HgF2 (Fm-3m) by PET-OMAD-S (machine-learned potential) -> shear modulus (Hill average) 6.97 GPa, Young's modulus (Hill average) 20.46 GPa, elastic constant C11 143.8 GPa, elastic constant C12 85.24 GPa, elastic constant C44 1.00 GPa, highest zone-centre vibration of the computed cell 350.0 cm⁻¹